Simulation summary

We ran ωB97M-V//ωB97X-D3(BJ) on dissociative electron capture by Rh(SiH3)(CO)3 in the gas phase giving Rh(CO)3 + SiH3⁻ (remark: not checked against measurements) and found that its thermochemical threshold energy at 0 K is 1.47 eV.
When Se on O's site in hexagonal La2O3 [P-3m1] (on the 1a site with 6 La + 6 O neighbours at a mean 2.94 Å, with the pure elements as reservoirs) is calculated with rev-vdW-DF2 with HSE06 band edges (remark: not checked against measurements), the formation energy with Fermi level in mid gap is 3.35 eV and the most stable charge with Fermi level in mid gap is 0.00 e.
We ran PBE0-D3(BJ)//ωB97X-D3(BJ) on bond scission in a free MoH(CO) molecule to form MoH and CO (remark: not checked against measurements) and found that its bond dissociation energy at 0 K is 0.99 eV.
When the reaction MoOCl4 → MoOCl3* + Cl* (dissociative adsorption) on clean (111) surface of Ir (lateral cell area of 1.02 nm²) is calculated with RPBE//r2SCAN+rVV10 (remark: not checked against measurements), the reaction energy (from the separated reactants to the product) is -0.97 eV.
When the reactant adduct of the vapor-phase abstraction step WO2Cl2 + CH3 → WO2Cl + CH3Cl (spin doublet) is calculated with ωB97M-V//ωB97X-D3(BJ) (remark: not checked against measurements; strong spin-orbit coupling is left out), the enthalpy at 298 K relative to the separated reactants is -3.8 kJ/mol.
We ran transition-state theory on r2SCAN+rVV10 on tetrakis(dimethylamido)hafnium adsorbed on a full inhibitor layer of acetic acid (bound by AcOH + OH* → C2H3O2* + H2O; 3.8 per nm²) on native-oxide model for ruthenium consisting of a disordered RuO2 layer on Ru(0001) with 3.8 OH per square nanometre (lateral cell area 1.57 nm², under 10 Pa of gas) (remark: not checked against measurements; one patch of a glass that a learned potential made; with estimated vibrations) and found that its log10 of the equilibrium fractional coverage by the intact molecule, ignoring reactions (250 °C) is -5.3.
We ran transition-state theory with Eckart tunneling on r2SCAN-D4//ωB97X-D3(BJ) on the gas-phase abstraction Ir(EtCp)(cod) + OH → Ir(cyclo[CH2CH2CHCHCH2CHCHCH])(EtCp) + H2O (cod: 1,5-cyclooctadiene) (remark: not checked against measurements; overstated, as the saddle lies below the reactants) and found that its log10 of the rate constant in cm³ molecule⁻¹ s⁻¹ (100 °C, high-pressure limit) is -9.3, its log10 of the rate constant in cm³ molecule⁻¹ s⁻¹ (200 °C, high-pressure limit) is -9.4, its log10 of the rate constant in cm³ molecule⁻¹ s⁻¹ (300 °C, high-pressure limit) is -9.7 and its log10 of the rate constant in cm³ molecule⁻¹ s⁻¹ (400 °C, high-pressure limit) is -10.1.
We ran DFT-r2SCAN on an O atom (bonded to 3 In and 1 Zn; 3.03 Å from the defect) at an O vacancy holding one H (charge +1; as H on metal; the missing O was bonded to 2 In and 2 Zn; nearest metals Zn at 2.0 Å, In at 2.1 Å, In at 2.4 Å, Zn at 2.6 Å and Zn at 3.1 Å) in amorphous In-Ga-Zn-O (In:Ga:Zn = 3:1:1) (remark: such values missed their lab check; a learned potential made the glass) and found that its quadrupole coupling C_Q of ¹⁷O is 3.19 MHz and its field-gradient asymmetry η is 0.58.
When the reaction CH2CH* → CH2* + CH* on N-terminated ε-TaN(10-11) is calculated with RPBE//rev-vdW-DF2 (remark: not checked against measurements), the reaction energy (each species adsorbed separately) is -0.74 eV.
We ran rev-vdW-DF2 on a parallel heterobilayer of SnS2 on ZrS2 with AbC AbC stacking (bottom-up stacking notation, uppercase anions, strained into a commensurate 1×1 cell) (remark: not checked against measurements) and found that its electrostatic potential step (vacuum above minus below) is -38.8 mV, its interlayer shear mode of rigid layers is 20.6 cm-1 and its interlayer breathing mode of rigid layers is 37.3 cm-1.
We ran r2SCAN+rVV10 with PBEsol's Born charges and ε∞ on Sr3Hf2O7 (Ruddlesden-Popper) (stress-free, space group Cmc21, the ideal Ruddlesden-Popper cell's axes a ≤ b, single domain at 0 K and fixed strain) (remark: not checked against measurements) and found that its permittivity between fields of ±1 MV/cm (along b) is 27.4, its polarization induced by 1 MV/cm (along b, in the stiffer sense) is 2.31 μC/cm², its energy density stored at 1 MV/cm (along b, in the stiffer sense) is 1.16 J/cm³, its polarization induced by 1 MV/cm (along b, in the softer sense) is 2.37 μC/cm² and its energy density stored at 1 MV/cm (along b, in the softer sense) is 1.18 J/cm³.
When the gas-phase reaction FeCp(SiH3)(CO)2 → FeCp(CO)2 + SiH3 is calculated with PBE0-D3(BJ), the Fe-Si distance to the leaving ligand in the reactant is 2.282 Å, the total Wiberg-Mayer bond order to the leaving ligand is 0.63, the relaxed force constant of the bond that breaks is 158 N/m, the Bader charge on the leaving ligand in the reactant is 0.16 e and the electronic dissociation energy to unrelaxed fragments is 257 kJ/mol.
We ran r2SCAN+rVV10 on an m-HfO2 (010) slab in vacuum (P21/c, 6 cation layers) (bare surfaces) (remark: not checked against measurements) and found that its polar displacement of the cations relative to the anions in the film's middle (in-plane magnitude) is 0.056 Å and its polar displacement of the cations relative to the anions in the film's middle (out-of-plane magnitude) is 0.000 Å.
When gas-phase SnFCl3 fragmenting into SnCl3 and atomic fluorine is calculated with B2GP-PLYP-D3(BJ)//ωB97X-D3(BJ) (remark: not checked against measurements), the bond dissociation energy at 0 K is 4.54 eV.
We ran DFT-r2SCAN on a suspended (001)-oriented film, 0.39 nm in thickness, of MoSi2 [I4/mmm] (3 atomic layers thick, Si surface and Mo subsurface layers on each side, 1.29 Å apart before relaxation) (remark: the relaxation wasn't fully converged; magnetic here, unlike the bulk, perhaps spuriously) and found that its relaxed interlayer spacing (layers 1 and 2 from the top) is 1.222 Å and its relaxed interlayer spacing (layers 2 and 3 from the top) is 1.222 Å.
When interstitial C at the coincidence interface of RuAl(110) with N-terminated TiN(111) (one solute atom per 1.64 nm², matched at 13:21 surface cells, rotated by 11.3°, TiN strained by 1.7% and -1.2%) is calculated with RPBE (remark: the same calculation in r2SCAN missed its lab check; an idealized interface, with no sites tried inside the TiN), the Rice-Wang change in the work of separation per solute atom (negative if embrittling) (solute on the RuAl fracture surface) is -0.77 eV.
We ran rev-vdW-DF2 on the reaction AlH(N(CH3)2)2* → Al(N(CH3)2)2* + H* on Al/Ni-terminated NiAl(110) (remark: this method missed its lab check) and found that its activation barrier from the adsorbed reactant is 0.20 eV and its energy of the transition state relative to the gas-phase reactant is -2.47 eV.
We ran ωB97M-V//PBE0-D3(BJ) on the gas-phase reaction Rh(allyl)(C2H4)2 → Rh(allyl)(C2H4) + C2H4 (remark: not checked against measurements) and found that its bond dissociation enthalpy at 298 K is 120.1 kJ/mol, its Gibbs energy of reaction at 298 K and 1 bar is 69 kJ/mol, its Gibbs energy of reaction at 500 K and 1 bar is 34 kJ/mol and its Gibbs energy of reaction at 700 K and 1 bar is 1 kJ/mol.
We ran LAK on r2SCAN geometries on an O atom (bonded to 2 In and 1 Zn; to 3 In and 1 Zn without the defect; 3.18 Å from the defect) at an O vacancy holding two H (charge 0; as two H on metals; the missing O was bonded to 4 Zn; nearest metals Zn at 1.9 Å, Zn at 2.0 Å, Zn at 2.1 Å, Zn at 2.1 Å and Zn at 3.7 Å) in amorphous In-Ga-Zn oxide (In:Ga:Zn = 1:1:4) (remark: such values missed their lab check; a learned potential made the glass; includes a lasting rearrangement of the glass) and found that its quadrupole coupling C_Q of ¹⁷O is 4.89 MHz.
When gaseous AlH(NMe2) (name: (dimethylamido)hydridoaluminium) is calculated with binary-encounter-Bethe (BEB) theory on Hartree-Fock orbitals with an ωB97M-V threshold (remark: not checked against measurements), the electron-impact ionization rate coefficient (Maxwellian electrons, kT = 2 eV) is 7.7e-16 m³/s, the electron-impact ionization rate coefficient (Maxwellian electrons, kT = 3 eV) is 4.2e-15 m³/s, the electron-impact ionization rate coefficient (Maxwellian electrons, kT = 5 eV) is 2.1e-14 m³/s and the electron-impact ionization rate coefficient (Maxwellian electrons, kT = 10 eV) is 9.1e-14 m³/s.
When HfO2 (Pbcn, SG 60) with magnesium at 3.12% of cation sites, charge neutrality being kept by oxygen vacancies at 1.56% of oxygen sites (εxx = εyy = 0% referred to the polar phase's (001) plane, this phase's own lowest-energy orientation, one SQS realization, Hf31MgO63) is calculated with r2SCAN+rVV10, the effective coordination number of Mg is 4.9, the mean bond length of Mg is 2.044 Å, the effective coordination number of Hf is 5.8, the mean bond length of Hf is 2.086 Å, the effective coordination number of O is 2.9 and the mean bond length of O is 2.087 Å.
When Ti(CH3)Cl2* → TiCl2* + CH3* on Al-terminated Al3Ti(110) is calculated with harmonic transition-state theory on RPBE//rev-vdW-DF2, the log10 of the forward rate constant in s⁻¹ (200 °C) is 9.1, the log10 of the forward rate constant in s⁻¹ (300 °C) is 9.9, the log10 of the forward rate constant in s⁻¹ (400 °C) is 10.5 and the log10 of the backward rate constant in s⁻¹ (300 °C, per site at unit coverages) is 8.8.
When an O atom (bonded to 1 In, 1 Ga and 2 Zn; 3.51 Å from the defect) at interstitial H (charge +1; as a hydroxyl; nearest metals Zn at 2.4 Å, In at 2.6 Å, Zn at 2.6 Å, Ga at 2.7 Å and In at 2.8 Å) in amorphous In-Ga-Zn-O (In:Ga:Zn = 2:1:1) is calculated with LAK on r2SCAN geometries (remark: such values missed their lab check; a learned potential made the glass; includes a lasting rearrangement of the glass), the quadrupole coupling C_Q of ¹⁷O is 4.26 MHz.
When RuO4 adsorbed on a full inhibitor layer of pyrrole (bound by pyrrole → C4H4N* + ½ H2; 3.9 per nm²) on clean TiN(100) surface (lateral cell area 1.78 nm², under 10 Pa of gas) is calculated with transition-state theory on rev-vdW-DF2//r2SCAN+rVV10 (remark: not checked against measurements; the inhibitors move aside, over an unknown barrier; with estimated vibrations), the log10 of the equilibrium fractional coverage by the intact molecule, ignoring reactions (250 °C) is 0.0.
We ran ωB97M-V/SMD//B3LYP-D4 with no outer waters on [MoO2Cl(OH)2]²⁻(aq) (trigonal bipyramidal, doublet) and found that its intrinsic atomic orbital charge on Mo is 1.65 e, its intrinsic atomic orbital charge on the Cl ligand is -0.73 e, its mean intrinsic atomic orbital charge per oxo ligand is -0.88 e, its mean intrinsic atomic orbital charge per hydroxide ligand is -0.58 e, its intrinsic atomic orbital charge on the most positive H is 0.374 e and its spin population on Mo is 0.86.
We ran a collision-limit estimate on ωB97M(2)//PBE0-D3(BJ) on the gas-phase reaction SiMe(OH)3 → SiMe(OH)2 + OH (remark: not checked against measurements) and found that its log10 of an upper bound on the high-pressure rate constant in s⁻¹ (200 °C) is -44.4, its log10 of an upper bound on the high-pressure rate constant in s⁻¹ (300 °C) is -33.5 and its log10 of an upper bound on the high-pressure rate constant in s⁻¹ (400 °C) is -25.8.
When the reaction SiMe2(nOct)(NMe2) → SiMe2(nOct)* + NMe2* (SiMe2(nOct)(NMe2) = (dimethylamino)dimethyl(octyl)silane) on W(110) (clean surface) (slab cell with a surface area of 1.48 nm²) is calculated with RPBE//r2SCAN+rVV10 (remark: not checked against measurements), the reaction energy (from the separated reactants to the adsorbed products, with the surface annealed) is 0.06 eV.
When Br⁻ formation from gas-phase GaH2Br⁻ by neutral loss of GaH2 is calculated with ωB97M-V//ωB97X-D3(BJ) (remark: not checked against measurements), the dissociation energy at 0 K is 1.45 eV.
We ran LAK on r2SCAN geometries on an In atom (bonded to 6 O; 3.26 Å from the defect) at interstitial H (charge +1; as a hydroxyl; nearest metals In at 2.4 Å, Zn at 2.5 Å, In at 2.6 Å, Zn at 2.9 Å and In at 3.2 Å) in amorphous InZnO_x (In/Zn = 5/1) (remark: such values missed their lab check, which had only other elements; a learned potential made the glass) and found that its quadrupole coupling C_Q of ¹¹⁵In is -180 MHz.
When an ordered monolayer of the thiol C11H22S (R-SH → RS* + H*, R = undec-10-enyl, H* on a surface anion) on Al2O3(0001) (α phase, clean surface) is calculated with r2SCAN+rVV10 on rev-vdW-DF2 geometries (remark: this kind of calculation missed its lab check), the packing density with the lowest energy per molecule (out of 2.56, 3.41 and 5.11) is 2.56 molecules/nm².
We ran r2SCAN ΔSCF on HSE06 geometries on an O atom (bonded to 2 Si at 1.61 to 1.63 Å with an angle of 137°; 3.0 Å into the amorphous SiO2 from the SiO2/HfO2 interface nearest the channel's lower face) in a stack of HfO2/SiO2 on Si(001) (model 2) (remark: atoms' shifts narrowly missed their lab check; one small model of the interface) and found that its core-level O 1s binding-energy shift (relative to the mean line inside the amorphous SiO2 on the channel's upper face) is -0.50 eV.
When the [Zn(NH3)2(H2O)4]2+ cation in aqueous media (singlet state, octahedral geometry) is calculated with B3LYP-D4/C-PCM with no outer waters, the O-H bond length of the most positive H is 0.971 Å, the zero-point energy is 453.8 kJ/mol and the coordination number of Zn is 6.